DFT results

Task: estimate the PBE result for CrTi2O5 (space group Cmcm, no. 63).
Answer: density 4.09 g/cc, decomposition energy ΔEd (compound minus competing phases) 65 meV/atom, E_coh 6.42 eV atom⁻¹ and DOS at the Fermi level 0.40 per eV per atom